Simulation summary

Calculations on NbK$_{2}$Br$_{6}$ (I4/mmm) with r2SCAN+rVV10 yield a magnetisation of 0.041 T. Calculations on MnMgTl$_{2}$O$_{6}$ (R3) with HSE yield a calculated band gap of 2.43 eV. With r2SCAN+U, we obtain for BaMn$_{2}$P$_{2}$O$_{8}$ (C2) a nearest neighbours (P–O) of 1.53 Å, a nearest neighbours (Mn–O) of 2.05 Å and a nearest neighbours (Ba–O) of 2.72 Å. With r²SCAN, we obtain for TiSb (P2$_{1}$3) a field gradient Vzz (Ti) of 1.37 ×10²¹ V/m², a field gradient's asymmetry (Ti) of 0.00, a quadrupole coupling size (Ti) of 8.20 MHz, a highest NQR line (Ti) of 1.76 MHz, a field gradient Vzz (Sb) of -8.13 ×10²¹ V/m² and a field gradient's asymmetry (Sb) of 0.00. Calculations on RhKIO$_{6}$ (P312) with r²SCAN yield an electrons per atom (filled shells, O 2p) of 4.8 and a band centre from the valence band top (filled shells, O 2p) of -3.47 eV. With HSE, we obtain for Fr2NbBr5Cl (I4mm) a sizes of the largest moments within atomic spheres (Nb) of 0.63 μB. With r2SCAN+U, we obtain for garnet-type Fe$_{2}$Ca$_{3}$Ge$_{3}$O$_{12}$ a formation energy of -2.44 eV/atom. Calculations on V$_{3}$CrO$_{9}$ (C2/c) with r2SCAN+U yield a calculated band gap of 1.93 eV.